| crystal | system | theory | lowest integrated spin density on a single Cl atom (Hirshfeld partitioning) | highest Hirshfeld atomic spin density on any Cl atom |
|---|---|---|---|---|
| gaseous CrOCl3 | name: trichlorooxochromium | ωB97X-D3(BJ) | 0.03 | 0.07 |
| gaseous MoH2Cl3⁻ | triplet, anion of: trichlorodihydridomolybdenum | ωB97X-D3(BJ) | 0.08 | 0.10 |
| gaseous HfCpCl3⁻ | doublet, anion of: trichloro(cyclopentadienyl)hafnium | ωB97X-D3(BJ) | 0.02 | 0.06 |
| gaseous HfCpCl3⁺ | doublet, cation of: trichloro(cyclopentadienyl)hafnium | ωB97X-D3(BJ) | 0.01 | 0.09 |
| gaseous Ti(MeCp)Cl3⁻ | doublet, anion of: trichloro(methylcyclopentadienyl)titanium | ωB97X-D3(BJ) | 0.02 | 0.04 |
| gaseous [(ZnCl2)2]⁺ | doublet, cation of: zinc dichloride dimer | ωB97X-D3(BJ) | 0.00 | 0.96 |
| gaseous TiHCl3⁻ | doublet, anion of: trichlorohydridotitanium | ωB97X-D3(BJ) | 0.01 | 0.03 |
| gaseous W(CF3)Cl5⁻ | doublet, anion of: pentachloro(trifluoromethyl)tungsten | ωB97X-D3(BJ) | -0.01 | 0.08 |